Relaxed structures from a DFT study of Mn substituting for Mo at the (211) twin boundary in C11b MoSi2

They can include metastable forms and reference structures, such as a clean host or a free molecule. Learned potentials proposed many of the starting structures, and made any amorphous part.

A periodic cell (MnMo53Si108, net moment 1.2 μB), relaxed in r2SCAN with the first 27 atoms held:
162
Lattice="9.3072 3.9741 0 -2.8638 7.9482 0 0 0 25.7905" pbc="T T T"
Si 2.416 1.408 0
Mo 4.375 2.888 0
Si -0.39 4.099 0
Si 6.769 4.099 0
Si 4.564 5.382 0
Mo -0.637 6.862 0
Mo 6.523 6.862 0
Si 1.757 8.073 0
Si 6.712 9.357 0
Si 1.405 5.664 1.226
Si 8.564 5.664 1.226
Si 3.553 9.638 1.226
Mo 1.447 3.079 1.564
Mo 3.594 7.053 1.564
Mo 5.742 11.027 1.564
Si 3.587 4.451 1.991
Si -1.425 8.425 1.991
Si 5.735 8.425 1.991
Si 3.587 4.451 23.8
Si -1.425 8.425 23.8
Si 5.735 8.425 23.8
Mo 1.447 3.079 24.226
Mo 3.594 7.053 24.226
Mo 5.742 11.027 24.226
Si 1.405 5.664 24.564
Si 8.564 5.664 24.564
Si 3.553 9.638 24.564
Si 3.616 1.92 2.447
Si -1.395 5.894 2.447
Si 5.764 5.894 2.448
Mo 5.723 3.321 2.949
Mo 0.711 7.295 2.948
Mo 7.87 7.295 2.948
Si 0.696 4.713 3.427
Si 7.856 4.714 3.428
Si 2.845 8.687 3.427
Si 0.729 2.185 3.849
Si 2.877 6.159 3.849
Si 5.024 10.133 3.85
Mo 2.87 3.579 4.335
Mo -2.141 7.554 4.334
Mo 5.018 7.554 4.335
Si 5.013 4.99 4.835
Si 0.002 8.964 4.833
Si 7.161 8.964 4.834
Si 5.029 2.452 5.258
Si 0.016 6.425 5.258
Si 7.174 6.426 5.26
Mo 0.012 3.847 5.758
Mo 7.172 3.846 5.76
Mo 2.16 7.819 5.759
Si 0.01 1.267 6.22
Si 2.157 5.238 6.219
Si 4.305 9.215 6.223
Si 2.16 2.706 6.691
Si 4.308 6.682 6.69
Si 6.456 10.656 6.689
Mo 4.303 4.102 7.152
Mo -0.706 8.077 7.153
Mo 6.451 8.077 7.152
Si 1.439 9.47 7.648
Si -0.713 5.498 7.654
Si 6.447 5.499 7.654
Si -0.701 2.955 8.077
Si 6.463 2.96 8.08
Si 1.453 6.93 8.076
Mo 1.443 4.356 8.578
Mo 8.606 4.372 8.575
Mo 3.593 8.341 8.579
Si 1.44 1.77 9.066
Si 3.59 5.759 9.061
Si 5.736 9.744 9.062
Si 3.627 3.229 9.486
Si -1.397 7.228 9.486
Si 5.775 7.21 9.491
Mo -1.404 4.636 9.959
Mo 5.756 4.629 9.958
Mo 0.745 8.594 9.964
Si 0.697 6.03 10.454
Si 7.877 6.01 10.489
Si 2.856 10.006 10.462
Si 0.727 3.482 10.878
Si 7.932 3.533 10.931
Si 2.88 7.466 10.92
Mn 0.771 0.887 11.261
Mo 2.854 4.856 11.336
Mo 5.029 8.856 11.345
Si 2.855 2.266 11.67
Si -2.098 6.301 11.667
Si 5.045 6.263 11.677
Si -0.247 2.486 12.795
Si -0.338 7.848 12.785
Si 4.671 3.837 12.914
Mo -0.075 5.03 12.868
Mo 7.033 5.076 12.911
Si 1.865 6.532 12.902
Mo 2.066 9.027 12.89
Si 4.012 10.526 12.886
Si 6.846 7.814 12.957
Si 2.876 2.277 14.105
Si -2.151 6.248 14.093
Si 5.008 6.255 14.123
Mo 0.701 0.877 14.412
Mo 2.833 4.864 14.463
Mo 4.969 8.842 14.463
Si 0.688 3.478 14.847
Si 7.855 3.5 14.876
Si 2.841 7.468 14.886
Si 0.671 6.021 15.327
Si 7.827 6.026 15.308
Si 2.816 10 15.34
Mo -1.436 4.621 15.814
Mo 5.72 4.624 15.838
Mo 0.712 8.6 15.839
Si 3.588 3.228 16.312
Si -1.415 7.201 16.296
Si 5.737 7.205 16.314
Si 1.411 1.782 16.719
Si 3.559 5.759 16.739
Si 5.708 9.734 16.732
Mo 1.415 4.362 17.214
Mo 8.585 4.366 17.208
Mo 3.566 8.338 17.227
Si -0.72 2.954 17.707
Si 6.439 2.956 17.716
Si 1.426 6.926 17.716
Si -0.734 5.492 18.135
Si 6.429 5.494 18.14
Si 1.414 9.468 18.14
Mo 4.284 4.099 18.643
Mo -0.73 8.073 18.636
Mo 6.435 8.075 18.638
Si 2.14 2.705 19.1
Si 4.289 6.679 19.105
Si 6.438 10.654 19.101
Si -0.009 1.264 19.566
Si 2.137 5.236 19.567
Si 4.287 9.212 19.57
Mo -0.006 3.842 20.032
Mo 7.156 3.844 20.032
Mo 2.142 7.816 20.036
Si 5.013 2.449 20.533
Si 0.001 6.423 20.531
Si 7.162 6.423 20.532
Si 5 4.988 20.957
Si -0.012 8.962 20.954
Si 7.148 8.963 20.956
Mo 2.859 3.578 21.456
Mo -2.152 7.552 21.456
Mo 5.008 7.553 21.457
Si 0.72 2.184 21.94
Si 2.867 6.157 21.941
Si 5.016 10.132 21.942
Si 0.689 4.712 22.363
Si 7.849 4.712 22.363
Si 2.837 8.686 22.364
Mo 5.716 3.319 22.843
Mo 0.704 7.293 22.843
Mo 7.864 7.293 22.843
Si 3.611 1.919 23.34
Si -1.401 5.893 23.34
Si 5.759 5.893 23.341

A periodic cell (MnMo53Si108), relaxed in r2SCAN with the first 27 atoms held:
162
Lattice="9.3072 3.9741 0 -2.8638 7.9482 0 0 0 25.7905" pbc="T T T"
Si 2.416 1.408 0
Mo 4.375 2.888 0
Si -0.39 4.099 0
Si 6.769 4.099 0
Si 4.564 5.382 0
Mo -0.637 6.862 0
Mo 6.523 6.862 0
Si 1.757 8.073 0
Si 6.712 9.357 0
Si 1.405 5.664 1.226
Si 8.564 5.664 1.226
Si 3.553 9.638 1.226
Mo 1.447 3.079 1.564
Mo 3.594 7.053 1.564
Mo 5.742 11.027 1.564
Si 3.587 4.451 1.991
Si -1.425 8.425 1.991
Si 5.735 8.425 1.991
Si 3.587 4.451 23.8
Si -1.425 8.425 23.8
Si 5.735 8.425 23.8
Mo 1.447 3.079 24.226
Mo 3.594 7.053 24.226
Mo 5.742 11.027 24.226
Si 1.405 5.664 24.564
Si 8.564 5.664 24.564
Si 3.553 9.638 24.564
Si 3.616 1.92 2.444
Si -1.395 5.894 2.446
Si 5.764 5.894 2.445
Mo 0.71 7.294 2.948
Mo 7.87 7.295 2.949
Mo 5.722 3.32 2.95
Si 0.696 4.713 3.425
Si 7.856 4.713 3.425
Si 2.843 8.686 3.426
Si 0.728 2.186 3.848
Si 2.876 6.16 3.848
Si 5.025 10.134 3.847
Mo 2.869 3.581 4.336
Mo -2.14 7.555 4.339
Mo 5.019 7.554 4.334
Si 5.013 4.989 4.829
Si 0.004 8.965 4.829
Si 7.161 8.964 4.832
Si 5.026 2.451 5.258
Si 0.018 6.426 5.255
Si 7.174 6.426 5.256
Mo 0.011 3.847 5.759
Mo 7.172 3.846 5.758
Mo 2.157 7.819 5.76
Si 0.009 1.267 6.22
Si 2.153 5.244 6.22
Si 4.304 9.214 6.214
Si 2.158 2.709 6.681
Si 4.307 6.681 6.682
Si 6.457 10.656 6.688
Mo 4.301 4.096 7.153
Mo -0.697 8.081 7.163
Mo 6.451 8.076 7.153
Si -0.713 5.496 7.647
Si 6.451 5.494 7.65
Si 1.432 9.464 7.657
Si -0.692 2.954 8.078
Si 6.467 2.959 8.07
Si 1.441 6.95 8.094
Mo 1.449 4.366 8.576
Mo 8.616 4.368 8.577
Mo 3.575 8.342 8.569
Si 3.587 5.763 9.045
Si 1.472 1.775 9.057
Si 5.743 9.738 9.057
Si 3.62 3.22 9.461
Si -1.346 7.222 9.488
Si 5.765 7.208 9.482
Mo 5.74 4.618 9.949
Mn 0.758 8.621 9.878
Mo -1.398 4.637 9.952
Si 0.695 6.052 10.45
Si 2.802 9.98 10.433
Si 7.857 6.023 10.459
Si 0.731 3.487 10.907
Si 7.878 3.489 10.902
Si 2.826 7.479 10.871
Mo 0.755 0.878 11.33
Mo 2.86 4.852 11.308
Mo 4.987 8.839 11.322
Si 2.935 2.193 11.593
Si -2.109 6.26 11.683
Si 5.028 6.259 11.673
Si -0.266 2.558 12.882
Si 4.676 3.842 12.898
Mo -0.073 5.058 12.886
Mo 7.084 5.055 12.886
Si 1.883 6.532 12.866
Si 6.827 7.818 12.902
Mo 2.053 9.023 12.862
Si 4.014 10.512 12.884
Si -0.338 7.799 13.01
Si 2.868 2.286 14.097
Si -2.162 6.253 14.108
Si 5.016 6.256 14.1
Mo 2.828 4.863 14.445
Mo 0.676 0.895 14.466
Mo 4.971 8.838 14.455
Si 0.691 3.493 14.883
Si 7.849 3.493 14.88
Si 2.84 7.459 14.882
Si 0.662 6.023 15.327
Si 7.822 6.026 15.336
Si 2.817 9.995 15.337
Mo -1.443 4.625 15.829
Mo 5.716 4.622 15.825
Mo 0.705 8.592 15.813
Si 3.585 3.229 16.307
Si -1.43 7.202 16.316
Si 5.732 7.203 16.309
Si 1.408 1.786 16.738
Si 3.556 5.757 16.733
Si 5.702 9.733 16.737
Mo 1.417 4.364 17.218
Mo 8.573 4.364 17.223
Mo 3.561 8.337 17.219
Si -0.726 2.955 17.718
Si 6.434 2.955 17.718
Si 1.422 6.929 17.715
Si -0.737 5.492 18.142
Si 6.421 5.492 18.141
Si 1.411 9.466 18.142
Mo 4.28 4.099 18.637
Mo -0.729 8.075 18.638
Mo 6.428 8.074 18.639
Si 2.137 2.706 19.105
Si 4.285 6.679 19.105
Si 6.433 10.653 19.106
Si -0.013 1.264 19.572
Si 2.135 5.238 19.571
Si 4.283 9.211 19.572
Mo -0.008 3.843 20.034
Mo 7.151 3.843 20.035
Mo 2.14 7.816 20.034
Si 5.01 2.449 20.534
Si -0.001 6.423 20.534
Si 7.158 6.423 20.534
Si 4.997 4.988 20.958
Si -0.014 8.962 20.958
Si 7.145 8.962 20.958
Mo 2.858 3.579 21.456
Mo -2.154 7.553 21.456
Mo 5.005 7.552 21.456
Si 0.718 2.184 21.943
Si 2.866 6.158 21.943
Si 5.013 10.132 21.943
Si 0.687 4.712 22.365
Si 7.846 4.712 22.365
Si 2.835 8.686 22.365
Mo 5.714 3.319 22.842
Mo 0.703 7.293 22.843
Mo 7.862 7.293 22.842
Si 3.61 1.919 23.342
Si -1.402 5.893 23.342
Si 5.758 5.893 23.342

A periodic cell (MnMo53Si108, net moment 1.8 μB), relaxed in r2SCAN with the first 27 atoms held:
162
Lattice="9.3072 3.9741 0 -2.8638 7.9482 0 0 0 25.7905" pbc="T T T"
Si 2.416 1.408 0
Mo 4.375 2.888 0
Si -0.39 4.099 0
Si 6.769 4.099 0
Si 4.564 5.382 0
Mo -0.637 6.862 0
Mo 6.523 6.862 0
Si 1.757 8.073 0
Si 6.712 9.357 0
Si 1.405 5.664 1.226
Si 8.564 5.664 1.226
Si 3.553 9.638 1.226
Mo 1.447 3.079 1.564
Mo 3.594 7.053 1.564
Mo 5.742 11.027 1.564
Si 3.587 4.451 1.991
Si -1.425 8.425 1.991
Si 5.735 8.425 1.991
Si 3.587 4.451 23.8
Si -1.425 8.425 23.8
Si 5.735 8.425 23.8
Mo 1.447 3.079 24.226
Mo 3.594 7.053 24.226
Mo 5.742 11.027 24.226
Si 1.405 5.664 24.564
Si 8.564 5.664 24.564
Si 3.553 9.638 24.564
Si 3.614 1.919 2.447
Si -1.397 5.893 2.447
Si 5.762 5.893 2.447
Mo 5.72 3.32 2.946
Mo 0.708 7.294 2.946
Mo 7.867 7.294 2.946
Si 0.693 4.713 3.425
Si 7.853 4.712 3.426
Si 2.841 8.687 3.426
Si 0.725 2.184 3.848
Si 2.873 6.158 3.849
Si 5.02 10.132 3.849
Mo 2.866 3.579 4.332
Mo -2.146 7.553 4.332
Mo 5.013 7.552 4.332
Si 5.007 4.989 4.833
Si -0.004 8.963 4.832
Si 7.155 8.963 4.831
Si 5.021 2.45 5.257
Si 0.01 6.424 5.257
Si 7.169 6.423 5.256
Mo 0.004 3.843 5.753
Mo 7.163 3.842 5.754
Mo 2.152 7.818 5.754
Si 0 1.264 6.221
Si 2.148 5.239 6.219
Si 4.296 9.212 6.22
Si 2.152 2.707 6.685
Si 4.299 6.679 6.686
Si 6.448 10.653 6.684
Mo 4.296 4.101 7.149
Mo -0.715 8.076 7.149
Mo 6.444 8.073 7.145
Si -0.72 5.494 7.647
Si 6.439 5.49 7.649
Si 1.429 9.471 7.648
Si -0.708 2.953 8.072
Si 6.451 2.955 8.079
Si 1.44 6.93 8.076
Mo 1.434 4.366 8.566
Mo 8.591 4.363 8.568
Mo 3.582 8.338 8.57
Si 5.724 9.735 9.049
Si 1.427 1.787 9.054
Si 3.575 5.761 9.058
Si 3.6 3.23 9.491
Si -1.408 7.202 9.478
Si 5.759 7.2 9.474
Mo -1.42 4.621 9.95
Mo 5.736 4.618 9.962
Mo 0.722 8.598 9.952
Si 0.687 6.025 10.448
Si 7.849 6.017 10.456
Si 2.824 9.985 10.462
Si 0.726 3.49 10.912
Si 7.872 3.48 10.93
Si 2.864 7.486 10.924
Mo 0.708 0.884 11.331
Mo 2.852 4.875 11.338
Mo 5.022 8.83 11.321
Si 2.893 2.28 11.711
Si -2.118 6.251 11.673
Si 5.049 6.269 11.677
Si -0.271 2.557 12.895
Si 4.692 3.878 12.895
Mo 7.089 5.033 12.895
Mo -0.069 5.056 12.895
Si 1.863 6.58 12.895
Si -0.313 7.824 12.895
Si 6.845 7.809 12.895
Mn 2.04 8.974 12.895
Si 3.932 10.446 12.895
Si 2.893 2.28 14.079
Si -2.118 6.25 14.117
Si 5.049 6.268 14.113
Mo 0.707 0.883 14.459
Mo 2.851 4.874 14.453
Mo 5.021 8.829 14.469
Si 0.725 3.489 14.878
Si 7.871 3.479 14.86
Si 2.863 7.485 14.866
Si 0.686 6.024 15.342
Si 7.848 6.017 15.334
Si 2.823 9.985 15.328
Mo -1.42 4.62 15.84
Mo 5.735 4.617 15.828
Mo 0.721 8.597 15.839
Si 3.6 3.229 16.3
Si -1.408 7.202 16.313
Si 5.758 7.199 16.316
Si 1.426 1.786 16.736
Si 3.574 5.761 16.732
Si 5.723 9.734 16.741
Mo 1.434 4.365 17.224
Mo 8.591 4.362 17.222
Mo 3.581 8.337 17.22
Si -0.708 2.953 17.718
Si 6.451 2.954 17.711
Si 1.44 6.929 17.715
Si -0.72 5.493 18.143
Si 6.438 5.49 18.142
Si 1.428 9.47 18.142
Mo 4.296 4.101 18.641
Mo -0.716 8.075 18.642
Mo 6.444 8.073 18.645
Si 2.151 2.706 19.105
Si 4.299 6.679 19.104
Si 6.448 10.653 19.106
Si 0 1.263 19.57
Si 2.148 5.238 19.571
Si 4.296 9.212 19.571
Mo 0.004 3.843 20.037
Mo 7.162 3.842 20.036
Mo 2.152 7.817 20.036
Si 5.021 2.45 20.534
Si 0.01 6.424 20.534
Si 7.168 6.422 20.534
Si 5.007 4.988 20.957
Si -0.004 8.963 20.958
Si 7.155 8.962 20.959
Mo 2.866 3.579 21.459
Mo -2.146 7.553 21.459
Mo 5.013 7.552 21.459
Si 0.725 2.184 21.942
Si 2.873 6.158 21.942
Si 5.02 10.132 21.942
Si 0.693 4.713 22.365
Si 7.853 4.712 22.364
Si 2.841 8.687 22.364
Mo 5.72 3.32 22.844
Mo 0.708 7.294 22.844
Mo 7.867 7.294 22.845
Si 3.614 1.919 23.343
Si -1.397 5.893 23.343
Si 5.762 5.893 23.343

A slab (MnMo53Si108, net moment 1.6 μB), relaxed in r2SCAN with the first 27 atoms held:
162
Lattice="9.3072 3.9741 0 -2.8638 7.9482 0 0 0 37.88" pbc="T T F"
Si 3.594 4.459 16.245
Si -1.418 8.433 16.245
Si 5.742 8.433 16.245
Mo 1.453 3.088 16.674
Mo 3.601 7.062 16.674
Mo 5.749 11.036 16.674
Si 1.408 5.668 17.004
Si 8.568 5.668 17.004
Si 3.556 9.642 17.004
Si 2.414 1.414 18.241
Mo 4.373 2.893 18.238
Si -0.395 4.103 18.222
Si 6.764 4.103 18.222
Si 4.562 5.388 18.241
Mo -0.639 6.867 18.238
Mo 6.521 6.867 18.238
Si 1.752 8.077 18.222
Si 6.71 9.362 18.241
Si 1.387 5.667 19.472
Si 8.547 5.667 19.472
Si 3.535 9.641 19.472
Mo 1.431 3.083 19.799
Mo 3.579 7.056 19.799
Mo 5.727 11.031 19.799
Si 3.576 4.454 20.228
Si -1.435 8.428 20.228
Si 5.724 8.428 20.228
Si 4.798 6.328 6.493
Si 6.969 10.398 6.532
Si 2.626 2.292 6.553
Mo 2.821 4.797 6.973
Mo 4.992 8.825 6.977
Mn 0.701 0.85 7.144
Si 0.649 3.45 7.392
Si 7.851 3.548 7.373
Si 2.825 7.475 7.375
Si 0.748 5.974 7.818
Si 7.896 5.989 7.81
Si 2.896 9.958 7.826
Mo 5.74 4.641 8.293
Mo -1.432 4.65 8.288
Mo 0.72 8.604 8.305
Si 3.612 3.218 8.676
Si -1.386 7.188 8.703
Si 5.747 7.203 8.665
Si 1.435 1.804 9.238
Si 3.568 5.769 9.191
Si 5.719 9.752 9.208
Mo 1.425 4.361 9.714
Mo 8.596 4.373 9.719
Mo 3.579 8.34 9.714
Si 6.449 2.968 10.148
Si -0.721 2.968 10.151
Si 1.437 6.935 10.154
Si -0.716 5.504 10.585
Si 6.44 5.512 10.58
Si 1.433 9.482 10.587
Mo 4.303 4.11 11.083
Mo -0.702 8.084 11.097
Mo 6.453 8.086 11.086
Si 2.163 2.714 11.564
Si 4.306 6.685 11.553
Si 6.459 10.659 11.561
Si 0.009 1.282 12.025
Si 2.155 5.252 12.023
Si 4.301 9.227 12.022
Mo 0.006 3.854 12.5
Mo 7.167 3.854 12.494
Mo 2.158 7.826 12.499
Si 5.031 2.458 12.98
Si 0.018 6.431 12.984
Si 7.175 6.432 12.981
Si 5.014 4.998 13.398
Si 0.004 8.971 13.404
Si 7.161 8.971 13.4
Mo 2.875 3.588 13.909
Mo -2.138 7.562 13.911
Mo 5.024 7.562 13.907
Si 0.732 2.193 14.391
Si 2.88 6.167 14.389
Si 5.028 10.141 14.389
Si 0.699 4.723 14.808
Si 7.858 4.723 14.806
Si 2.847 8.697 14.807
Mo 5.725 3.33 15.299
Mo 0.715 7.304 15.301
Mo 7.874 7.304 15.3
Si 3.62 1.927 15.79
Si -1.393 5.902 15.788
Si 5.767 5.902 15.788
Si 3.602 1.924 20.686
Si -1.409 5.898 20.686
Si 5.75 5.897 20.686
Mo 5.708 3.325 21.182
Mo 0.696 7.299 21.182
Mo 7.855 7.299 21.182
Si 0.68 4.717 21.666
Si 7.839 4.717 21.666
Si 2.828 8.691 21.666
Si 0.713 2.186 22.085
Si 2.861 6.16 22.085
Si 5.009 10.134 22.085
Mo 2.853 3.582 22.563
Mo -2.159 7.556 22.563
Mo 5.001 7.556 22.562
Si 4.992 4.995 23.072
Si -0.019 8.969 23.072
Si 7.14 8.969 23.072
Si 5.01 2.454 23.489
Si -0.002 6.428 23.489
Si 7.157 6.428 23.489
Mo -0.009 3.849 23.987
Mo 7.151 3.848 23.986
Mo 2.139 7.823 23.987
Si -0.011 1.27 24.459
Si 2.136 5.244 24.459
Si 4.284 9.219 24.459
Si 2.135 2.707 24.927
Si 4.283 6.681 24.926
Si 6.431 10.655 24.926
Mo 4.281 4.104 25.375
Mo -0.731 8.079 25.375
Mo 6.428 8.079 25.375
Si -0.726 5.504 25.856
Si 6.434 5.504 25.856
Si 1.422 9.478 25.856
Si -0.725 2.96 26.327
Si 6.434 2.96 26.327
Si 1.423 6.934 26.327
Mo 1.424 4.36 26.794
Mo 8.583 4.36 26.794
Mo 3.571 8.334 26.794
Si 1.411 1.784 27.301
Si 3.559 5.758 27.301
Si 5.706 9.732 27.301
Si 3.563 3.218 27.734
Si -1.448 7.192 27.734
Si 5.711 7.192 27.734
Mo -1.453 4.618 28.161
Mo 5.706 4.618 28.161
Mo 0.695 8.592 28.161
Si 0.687 6.025 28.678
Si 7.847 6.025 28.678
Si 2.835 9.999 28.678
Si 0.721 3.472 29.203
Si 7.88 3.472 29.203
Si 2.869 7.446 29.203
Mo 0.697 0.914 29.584
Mo 2.845 4.888 29.584
Mo 4.993 8.862 29.584
Si 2.868 2.254 30.057
Si -2.143 6.228 30.057
Si 5.016 6.229 30.056
Si 4.952 3.744 30.501
Si -0.06 7.718 30.501
Si 7.099 7.718 30.501
Mo -0.049 5.078 30.896
Mo 7.111 5.078 30.896
Mo 2.099 9.052 30.896
Si -0.202 2.61 31.382
Si 1.946 6.584 31.382
Si 4.094 10.558 31.382

A slab (MnMo53Si108, net moment 0.8 μB), relaxed in r2SCAN with the first 27 atoms held:
162
Lattice="9.3072 3.9741 0 -2.8638 7.9482 0 0 0 37.88" pbc="T T F"
Si 3.594 4.459 16.245
Si -1.418 8.433 16.245
Si 5.742 8.433 16.245
Mo 1.453 3.088 16.674
Mo 3.601 7.062 16.674
Mo 5.749 11.036 16.674
Si 1.408 5.668 17.004
Si 8.568 5.668 17.004
Si 3.556 9.642 17.004
Si 2.414 1.414 18.241
Mo 4.373 2.893 18.238
Si -0.395 4.103 18.222
Si 6.764 4.103 18.222
Si 4.562 5.388 18.241
Mo -0.639 6.867 18.238
Mo 6.521 6.867 18.238
Si 1.752 8.077 18.222
Si 6.71 9.362 18.241
Si 1.387 5.667 19.472
Si 8.547 5.667 19.472
Si 3.535 9.641 19.472
Mo 1.431 3.083 19.799
Mo 3.579 7.056 19.799
Mo 5.727 11.031 19.799
Si 3.576 4.454 20.228
Si -1.435 8.428 20.228
Si 5.724 8.428 20.228
Si 2.682 2.358 6.5
Si 4.829 6.332 6.5
Si 6.977 10.306 6.5
Mo 0.689 0.852 6.986
Mo 2.837 4.826 6.986
Mo 4.985 8.8 6.986
Si 0.677 3.493 7.382
Si 7.836 3.493 7.382
Si 2.825 7.467 7.382
Si 0.742 5.976 7.827
Si 7.901 5.976 7.827
Si 2.89 9.951 7.827
Mo -1.43 4.635 8.3
Mo 5.73 4.635 8.3
Mo 0.718 8.609 8.3
Si 3.605 3.22 8.678
Si -1.406 7.194 8.678
Si 5.753 7.194 8.678
Si 1.425 1.798 9.207
Si 3.573 5.772 9.207
Si 5.721 9.746 9.207
Mo 1.433 4.366 9.721
Mo 8.592 4.366 9.721
Mo 3.58 8.34 9.721
Si -0.712 2.965 10.15
Si 6.447 2.965 10.15
Si 1.436 6.939 10.15
Si -0.714 5.507 10.583
Si 6.445 5.507 10.583
Si 1.433 9.481 10.583
Mo 4.307 4.109 11.09
Mo -0.705 8.084 11.089
Mo 6.455 8.084 11.089
Si 2.161 2.71 11.556
Si 4.309 6.684 11.556
Si 6.457 10.659 11.556
Si 0.007 1.279 12.024
Si 2.155 5.253 12.024
Si 4.303 9.227 12.024
Mo 0.008 3.852 12.501
Mo 7.167 3.852 12.501
Mo 2.155 7.826 12.501
Si 5.029 2.456 12.981
Si 0.017 6.43 12.981
Si 7.177 6.43 12.981
Si 5.014 4.998 13.399
Si 0.003 8.972 13.399
Si 7.162 8.972 13.399
Mo 2.875 3.588 13.909
Mo -2.136 7.562 13.909
Mo 5.023 7.562 13.909
Si 0.733 2.192 14.389
Si 2.881 6.167 14.389
Si 5.028 10.141 14.389
Si 0.699 4.723 14.807
Si 7.859 4.723 14.807
Si 2.847 8.697 14.807
Mo 5.726 3.331 15.302
Mo 0.714 7.305 15.302
Mo 7.874 7.305 15.302
Si 3.619 1.927 15.788
Si -1.392 5.901 15.787
Si 5.767 5.901 15.788
Si 3.603 1.924 20.684
Si -1.409 5.898 20.685
Si 5.75 5.898 20.685
Mo 5.707 3.325 21.183
Mo 0.696 7.299 21.183
Mo 7.856 7.299 21.183
Si 0.68 4.716 21.665
Si 7.839 4.716 21.665
Si 2.828 8.69 21.666
Si 0.713 2.186 22.083
Si 2.861 6.16 22.085
Si 5.008 10.134 22.085
Mo 2.852 3.581 22.564
Mo -2.159 7.555 22.562
Mo 5.001 7.556 22.564
Si 4.992 4.995 23.072
Si -0.02 8.968 23.071
Si 7.139 8.968 23.07
Si 5.01 2.454 23.489
Si -0.002 6.428 23.489
Si 7.156 6.428 23.489
Mo -0.008 3.85 23.988
Mo 7.15 3.848 23.987
Mo 2.14 7.822 23.988
Si -0.01 1.27 24.453
Si 2.137 5.243 24.456
Si 4.283 9.217 24.461
Si 2.136 2.707 24.925
Si 4.282 6.681 24.929
Si 6.431 10.654 24.924
Mo 4.279 4.104 25.376
Mo -0.731 8.077 25.373
Mo 6.429 8.078 25.376
Si -0.729 5.505 25.858
Si 6.432 5.505 25.855
Si 1.421 9.478 25.854
Si -0.73 2.959 26.323
Si 6.431 2.958 26.328
Si 1.421 6.934 26.327
Mo 1.42 4.352 26.8
Mo 8.582 4.359 26.786
Mo 3.569 8.332 26.803
Si 1.406 1.777 27.286
Si 3.56 5.756 27.307
Si 5.704 9.732 27.299
Si 3.568 3.217 27.733
Si -1.464 7.211 27.744
Si 5.717 7.188 27.738
Mo -1.451 4.621 28.167
Mo 5.711 4.621 28.161
Mo 0.684 8.59 28.156
Si 0.682 6.03 28.672
Si 7.884 6.002 28.682
Si 2.84 10.001 28.687
Si 0.727 3.436 29.167
Si 7.936 3.491 29.191
Si 2.872 7.45 29.219
Mn 0.703 0.927 29.476
Mo 2.83 4.877 29.59
Mo 5.016 8.878 29.59
Si 2.818 2.241 30.043
Si -2.13 6.242 30.059
Si 5.023 6.22 30.07
Si 4.949 3.752 30.505
Si -0.134 7.744 30.479
Si 7.11 7.702 30.499
Mo -0.035 5.046 30.874
Mo 7.136 5.059 30.888
Mo 2.047 9.065 30.889
Si -0.153 2.54 31.301
Si 1.886 6.605 31.382
Si 4.082 10.54 31.372
